Crystal; Symmetry; System; Functional; Result
magnesium indium telluride (MgIn2Te4); No. 121; -; r2SCAN; "calculated Kane energy E_P of the lowest direct interband transition 4.30 eV; calculated energy of the absorption threshold above the fundamental gap 0.29 eV"
cesium tin bromide Cs3Sn2Br9; No. 156; gap: HSE06, wavelength: 589, thickness: 50; r2SCAN; calculated Kane energy E_P of the lowest direct interband transition 1.08 eV
potassium silver oxide KAgO2; No. 63; -; r2SCAN; calculated Kane energy E_P of the lowest direct interband transition 0.00 eV
potassium hexaiodotellurate (K2TeI6); No. 14; -; r2SCAN+rVV10; calculated Kane energy E_P of the lowest direct interband transition 0.14 eV
Cs2SBr4; No. 123; -; r2SCAN+rVV10; calculated Kane energy E_P of the lowest direct interband transition 0.00 eV
SeBr2Cl2; No. 121; -; r2SCAN+rVV10; calculated Kane energy E_P of the lowest direct interband transition 0.01 eV
CaZn2N2; P-3m1; -; r2SCAN+rVV10; calculated Kane energy E_P of the lowest direct interband transition 4.23 eV
SrGaSbO; No. 186; -; r2SCAN; "calculated Kane energy E_P of the lowest direct interband transition 6.17 eV; calculated energy of the absorption threshold above the fundamental gap 0.34 eV"